Task: estimate the PBE+D3(BJ) result for P substituting for Sn (site 1 of 2) in SnGe4 (Cm) (1 in 6) (remark: doubtful: it includes the strain energy of another functional's geometry).
Answer: energy of substitution 0.22 eV

Q: What does r²SCAN+D3(BJ) give for a sheet of TiSTe (P3m1) (1 layer)?
A: The density of states within about 0.2 eV of the Fermi energy is 0.301 states/eV per atom.

Task: estimate the DFT-PBE result for C16 Al2Cu (remark: doubtful: it includes the strain energy of another functional's geometry).
Answer: formation energy from the elements -0.16 eV per atom
Experiment gives it a formation enthalpy of -40.2 kJ/mol, or -0.139 eV/atom (θ).

Task: estimate the DFT-r2SCAN result for the Ge2BiSbTe5 (010) surface (Cm) (6.1 Å slab) (remark: doubtful: it includes the strain energy of another functional's geometry).
Answer: surface formation energy 0.11 J m⁻²

Task: estimate the AM05 result for Li4Sr (P6_3/mmc).
Answer: density of states within about 0.4 eV of the Fermi energy 0.644 states/eV per atom

Q: What does DFT (LDA) give for SnPt4Se10 (C2/m) (remark: doubtful: it includes the strain energy of another functional's geometry)?
A: The formation energy from the elements is -0.34 eV per atom.

Q: What does WC give for γ-TiCu (P4/nmm)?
A: The density of states within about 0.2 eV of the Fermi energy is 0.604 states/eV per atom and the average band velocity magnitude at E_F is 3.910 10⁵ m/s.

Task: estimate the DFT-PBE result for Hg substituting for Zn in Zn2Al5 (C2/m) (1 in 10).
Answer: energy of substitution 0.45 eV